SOGGA predicts that K2RbPS4 (I-42m) (remark: without LO-TO splitting) has a top zone-centre optical mode of 533 cm-1.
GFN1-xTB (tight binding) gives InGaAl2P4 (P-42m) (uniaxially strained by +1.6% along [001]) (remark: without LO-TO splitting) a top zone-centre optical mode of 366 cm-1.
MACE-MPA-0 (machine-learned potential) gives SrCaCdAsSb (Cmc2_1) (uniaxially strained by +1% along [100]) (remark: without LO-TO splitting) a top zone-centre optical mode of 200 cm-1.
DFT-LDA gives BaPb3Se4 (Cmmm) (remark: without LO-TO splitting) a top zone-centre optical mode of 156 cm-1.